DFT results

MACE-MPA-0 (machine-learned potential) gives the titanium vanadium carbide Ti₂V₂C₃ in R3m an average volume per atom of 10.7 Å³ per atom.

rVV10 predicts that the Hf-Fe-Al compound HfFe₂Al in Fm3̄m has an average volume per atom of 13.8 Å³ per atom.

Stillinger-Weber (force field) gives ZnHg4S2Se3 in Imm2 an average volume per atom of 25.8 Å³ per atom.

MACE-MPA-0 (machine-learned potential) gives the calcium copper oxide CaCuO₂ in Cmmm (-1.5% (010) biaxial strain) an average volume per atom of 11.8 Å³ per atom.

HSE06+D3 predicts that MgSn2ZnO4 in Imm2 has an average volume per atom of 16.7 Å³ per atom.

DFT (r2SCAN) gives the Co-Ru-Ag-Cu compound CoRuAgCu in Pmm2 an average volume per atom of 13.6 Å³ per atom.

r²SCAN+rVV10 gives tetragonal CHN in I4mm (under an applied pressure of 4 GPa) an average volume per atom of 9.8 Å³ per atom.

DFT (PBEsol) predicts that the nickel vanadium sulfide NiV₂S₄ in C2/m has an average volume per atom of 14.0 Å³ per atom.